| Crystal | Symmetry | Theory | Result |
|---|---|---|---|
| Mg2CoAl | No. 194 | SevenNet-l3i5 (machine-learned potential) | bulk modulus 80 GPa |
| CuAg4Zn4 | I4/mmm | DFT-HSE06 | computed band gap 0.00 eV |